We ran HSE06 hybrid DFT on CuSnSeF (P4/nmm, #129) and found that its calculated least direct gap is 1.99 eV, its calculated band gap with spin-orbit coupling is 1.23 eV and its calculated least direct gap with spin-orbit coupling is 1.90 eV.
We ran HSE06 hybrid DFT on CsBiGeI6 (P312, #149) and found that its calculated least direct gap is 3.16 eV, its calculated band gap with spin-orbit coupling is 2.15 eV and its calculated least direct gap with spin-orbit coupling is 2.20 eV.